DFT results

ScAlCO in R-3m; TASK; computed Eg^dir − Eg (TASK): 0.79 eV
monoclinic Ac₂Ge₂O₇ in P2₁/c; HSE06 hybrid DFT; computed smallest direct band-gap energy Eg,dir: 5.51 eV; bandgap calculated with spin–orbit coupling (SOC): 5.41 eV
orthorhombic TaNiGe(210) surface in Pnma, without spin polarization; r2SCAN meta-GGA; specific surface energy: 1.97 J m⁻²
monoclinic Hf₄Ta₅C₆ in Cm; r2SCAN meta-GGA; V/N: 13.5 Å3/atom
Ca2Y6BiSe7 in Fm-3m; r2SCAN, for the best-conducting or the mean polarisation (remark: above a zero of ε1 at 0.62 eV that is too damped to count); energy of the first plasmon for the polarisation of highest conductivity or averaged over polarisations: 15.29 eV
MgNiMnF6 in Pmn21, (010) surface; r2SCAN+U; specific surface energy: 0.78 J m⁻²
cubic iron mononitride in F4̄3m; Meep, on r2SCAN with the gap of HSE06; 193 nm extinction ratio as a wire-grid polarizer: 14.5 dB; wire-grid polarizer transmittance at 193 nm: 27 %
cubic V₂CrFe in Fm3̄m; DFT (PBEsol); ρel-ph (T = 300 K, lowest-resistivity direction): 13.74 μΩ-cm; resistivity anisotropy ρ_max/ρ_min: 1.00; Ziman resistivity ρe-ph at T = 77 K: 1.12 μΩ-cm; temperature coefficient of resistivity (TCR) due to electron-phonon scattering at 300 K: 0.408 % per K; τ_Drude(300 K): 23.8 fs; PBEsol plasma energy: 3.87 eV